r2SCAN+D3(BJ) gives C<sub>2</sub>ClNO in P-1, triclinic (at 1 GPa) a volume of 15 Å^3/atom.
r²SCAN gives Cd<sub>2</sub>Zn<sub>5</sub>S<sub>7</sub> in R3m, rhombohedral a volume of 21 Å^3/atom.
GGA-PBEsol gives Co3NiCu2 in P4mm a volume of 11 Å^3/atom.
HSE gives ScIrCoB<sub>2</sub> in I-4m2, tetragonal a volume of 11 Å^3/atom.